NbNi<sub>2</sub>KO<sub>6</sub> [P312, no. 149]
functional: r2SCAN+rVV10
net moment: 0.00 μB/atom

Ni<sub>16</sub>Sc<sub>6</sub>Ge<sub>7</sub> [Fm-3m, no. 225]
functional: DFT (r2SCAN)
remark: the magnetic order is undecided
net moment: 0.03 μB/atom